Computed values

GGA-PBEsol gives ordered CdSe0.5Te0.5 [R3m] (in the Hg2SeTe lattice) a G_VRH of 14.63 GPa, a polycrystalline Young's modulus (Hill) of 39.32 GPa, a stiffness matrix element C11 of 65.40 GPa, a stiffness matrix element C12 of 31.96 GPa, a stiffness matrix element C13 of 28.03 GPa and a stiffness matrix element C33 of 69.86 GPa.

HSE06 predicts that α-cristobalite silicon dioxide (shear strain of +4.5% between the [001] and [100] directions) (remark: doubtful: the cell may not be fully relaxed) has a theoretical band-gap energy of 7.36 eV. Measurements on unstrained SiO2 (quartz, P3121) find a band gap of 9.0 eV (approximate).

HSE06 gives Ag3BrI2 [Imm2] a theoretical band-gap energy of 2.38 eV.

HSE06+D3 gives Mg2Al2Se5 [P-3m1] a theoretical min. direct gap of 2.214 eV and a hole conductivity effective mass (directional harmonic mean) of 0.663 m_e.